TiMoSi3C5 in P3m1, No. 156, Bi dopant on a Ti site, 1 in every 4 substituted by r²SCAN => cell parameter a 3.136 Å, unit cell dimension c 13.67 Å, mean dopant–neighbour distance over the 4 closest atoms 2.353 Å, ΔV_atom/V_atom 2.111 %
WCo in R-3m by MS0 => density of states within about 0.2 eV of the Fermi energy 0.705 states/eV per atom, Fermi velocity averaged over the Fermi surface 5.073 10⁵ m/s, spin polarization near the Fermi level -4.69 %, maximum site-projected spin moment 1.662 Bohr magnetons
(100)-oriented ramsdellite titania surface, slab thickness = 14.1 Å by MS2 (remark: doubtful: it includes the strain energy of another functional's geometry) => specific surface energy 0.75 J/m2; vs measured: TiO2 (rutile, P42/mnm): mean surface energy = 2.2 J/m² (calorimetry)
Sc3In2Al3N8 in P2/m, No. 10, neutral N vacancy defect (site 1 of 3), 32-atom cell, chemical potentials of the pure elements by r2SCAN+rVV10 => formation energy E_f 4.95 eV
BaAg2GaGe in P4/nmm, No. 129, neutral Ag vacancy defect (4-fold site), 30-atom cell, chemical potentials of the pure elements by r²SCAN => formation energy E_f 0.98 eV
CaP4 in P21/c, No. 14 by GGA-PBEsol => Voigt–Reuss–Hill shear modulus 22.19 GPa, polycrystalline Young's modulus (Hill) 58.15 GPa, ν_H 0.310, longitudinal wave velocity of the polycrystalline aggregate 5.784 km s⁻¹, aggregate shear-wave velocity V_S 3.033 km s⁻¹
Ga2AlN2P in P63mc, No. 186, Sb dopant on a P site, 1 in every 6 substituted by r2SCAN+SOC (remark: doubtful: it includes the strain energy of another functional's geometry) => substitution energy 2.80 eV
Ba2ZrTiO6 in P4mm, No. 99, Bi dopant on a Zr site, 1 in every 4 substituted by r2SCAN+D3(BJ) (remark: doubtful) => net μ_spin per cell 1 Bohr magnetons
SrCa2Cu9 in C2/m, (100) surface, 12.6 Å film by GGA-PBEsol => calculated VBM–CBM gap 0.00 eV
Al2BP3, (100) film, about 7 Å thick (on the ordered crystal's own axes), with N for the outermost P by HISS => electron affinity 3.79 eV
VW2 in I4/mmm, No. 139, Mn dopant on a vanadium site, 1 in every 9 substituted by r²SCAN => density of states within about 0.4 eV of the Fermi energy 0.429 states/eV per atom
Fe5Al2 in R-3m, No. 166 by r²SCAN => density of states within about 0.4 eV of the Fermi energy 0.567 states/eV per atom, spin polarization near the Fermi level -35.15 %, maximum site-projected spin moment 2.680 Bohr magnetons